compound; system; theory; remark; result
Ag at the Mo(110)/TiN(001) coincidence interface; one solute atom per 0.84 nm², matched at 12:10 surface cells, rotated by 26.2°, TiN strained by -1.9% and -4.1%; RPBE; "the same calculation in r2SCAN missed its lab check; an idealized interface, with no sites tried inside the TiN; the fracture surfaces are metastable"; free-surface minus interface segregation energy per solute atom (Rice-Wang, negative = embrittling), with the solute on the TiN fracture surface 0.32 eV
Cu substituting for Sc at the coincidence interface of Al3Sc(111) with N-terminated WC-type TaN(0001); one solute atom per 0.87 nm², matched at 1:4 surface cells, rotated by 0°, TaN strained by -1.6% and -1.6%; r²SCAN; "this method missed its lab check; an idealized interface, with no sites tried inside the TaN; the conductor would break within itself first; the fracture surfaces are metastable"; "free-surface minus interface segregation energy per solute atom (Rice-Wang, negative = embrittling), with the solute on the TaN fracture surface 0.98 eV; areal change in work of separation caused by the solute (negative if embrittling), solute on the TaN fracture surface 0.18 J m⁻²"
Ti substituting for W at the coincidence interface of tetragonal WSi2(110) with Ti-terminated TiN(111); one solute atom per 0.71 nm², matched at 4:9 surface cells, rotated by 0.2°, TiN strained by 1.2% and 0.4%; r²SCAN; "this method missed its lab check; an idealized interface, with no sites tried inside the TiN; the conductor would break within itself first"; "free-surface minus interface segregation energy per solute atom (Rice-Wang, negative = embrittling), with the solute on the TiN fracture surface 2.09 eV; areal change in work of separation caused by the solute (negative if embrittling), solute on the TiN fracture surface 0.47 J m⁻²"
In at the Σ11 (332)[1-10] symmetric tilt grain boundary in fcc Cu; one solute atom per 1.20 nm²; r²SCAN; only its sign was checked against measurements; "solute-induced change in the work of separation per solute atom in the Rice-Wang model, solute staying where cleavage leaves it (negative = embrittling) -0.53 eV; change in ideal work of separation per area, solute remaining where cleavage leaves it -0.07 J m⁻²"
Cu segregant at the N-terminated Mo(110)/WC-type TaN(0001) coincidence interface; one solute atom per 1.05 nm², matched at 15:14 surface cells, rotated by 0.4°, TaN strained by 1.4% and -0.7%; GGA-PBEsol; "the same calculation in r2SCAN missed its lab check; an idealized interface, with no sites tried inside the TaN; the fracture surfaces are metastable"; free-surface minus interface segregation energy per solute atom (Rice-Wang, negative = embrittling), with the solute on the TaN fracture surface -0.20 eV
V solute at the (11-21)[1-100] symmetrical tilt grain boundary in hcp Ru; one solute atom per 0.84 nm²; GGA-PBEsol; only its sign in r2SCAN was checked against measurements; Rice-Wang ΔW_sep per solute, most favorable free-surface site on either side of the fracture (< 0 embrittling) -0.05 eV
titanium substituting for aluminum at the coincidence interface between Al-terminated θ-CuAl2(001) and TiN(001); one solute atom per 0.72 nm², matched at 1:4 surface cells, rotated by 0°, TiN strained by 0.3% and 0.3%; RPBE; "the same calculation in r2SCAN missed its lab check; an idealized interface, with no sites tried inside the TiN"; free-surface minus interface segregation energy per solute atom (Rice-Wang, negative = embrittling), with the solute on the TiN fracture surface 3.29 eV
Co substituting for Ni at the coincidence interface of NiAl(110) with O-terminated α-quartz SiO2(0001); one solute atom per 1.74 nm², matched at 15:8 surface cells, rotated by 30°, SiO2 strained by 2.9% and 0.8%; RPBE; "the same calculation in r2SCAN missed its lab check; an idealized interface, with no sites tried inside the SiO2; the partner has distorted; the conductor would break within itself first; the fracture surfaces are metastable; the bare oxygen-rich face may have a lower form"; free-surface minus interface segregation energy per solute atom (Rice-Wang, negative = embrittling), with the solute on the NiAl fracture surface -0.07 eV
Ir impurity at the bcc-Mo Σ19(116)[1-10] STGB; one solute atom per 0.61 nm²; GGA-PBEsol; only its sign in r2SCAN was checked against measurements; Rice-Wang ΔW_sep per solute, most favorable free-surface site on either side of the fracture (< 0 embrittling) 0.35 eV
Al at the coincidence interface of Cu(111) with two sheets of 2H-MoS2; one solute atom per 1.04 nm², matched at 19:12 surface cells, rotated by 6.6°, MoS2 strained by -0.2% and -0.2%; rev-vdW-DF2; "the same calculation in r2SCAN missed its lab check; an idealized interface, with no sites tried inside the MoS2; includes a transfer of charge that parted faces wouldn't have"; free-surface minus interface segregation energy per solute atom (Rice-Wang, negative = embrittling), with the solute on the MoS2 fracture surface 2.30 eV
fluorine at the coincidence-lattice interface between the (111) face of Cu and the (0001) face of Ti; one solute atom per 0.66 nm², matched at 4:3 surface cells, rotated by 30°, Ti strained by -0.6% and -0.6%; RPBE; "the same calculation in r2SCAN missed its lab check; an idealized interface, with no sites tried inside the Ti; the conductor would break within itself first"; ΔW_sep per solute atom (Rice-Wang), solute on the Cu fracture surface, negative for embrittlement 0.05 eV
Hf at the Ru(0001)/TiN(111) coincidence interface with Ti-terminated TiN; one solute atom per 1.01 nm², matched at 16:13 surface cells, rotated by 13.9°, TiN strained by 0.3% and 0.3%; RPBE; "the same calculation in r2SCAN missed its lab check; an idealized interface, with no sites tried inside the TiN; the conductor would break within itself first"; free-surface minus interface segregation energy per solute atom (Rice-Wang, negative = embrittling), with the solute on the TiN fracture surface 1.97 eV